Calculated properties

Within PW6B95-D3(BJ)//ωB97X-D3(BJ), the product complex of the gas-phase protolysis Ru(Me-amd)2(CO)2 + H2O2 → Ru(Me-amd)(OOH)(CO)2 + HMe-amd (singlet; HMe-amd: N,N'-dimethylacetamidine, Me-amd: N,N'-dimethylacetamidinate) (remark: not checked against measurements) is found to have an enthalpy at 298 K relative to the separated reactants of -60.2 kJ/mol.
Within PBE0-D3(BJ)//ωB97X-D3(BJ), the reactant complex of the gas-phase ligand exchange TiCpCl3 + Zn(C2H5)2 → Ti(C2H5)CpCl2 + Zn(C2H5)Cl (spin-zero state) (remark: not checked against measurements) is found to have an enthalpy at 298 K relative to the separated reactants of -28.0 kJ/mol.
Within PW6B95-D3(BJ)//ωB97X-D3(BJ), the exit-channel complex of the gas-phase TiHCl₃ + SiH₄ → TiH₂Cl₂ + SiH₃Cl ligand exchange (spin-zero state) (remark: not checked against measurements) is found to have an enthalpy at 298 K relative to the separated reactants of 74.3 kJ/mol.
Within r2SCAN-D4//ωB97X-D3(BJ), the product complex of the gas-phase ligand exchange Sb(N(CH3)2)3 + AlH3 → SbH(N(CH3)2)2 + AlH2(N(CH3)2) (singlet) (remark: not checked against measurements) is found to have an enthalpy at 298 K relative to the separated reactants of -229.3 kJ/mol.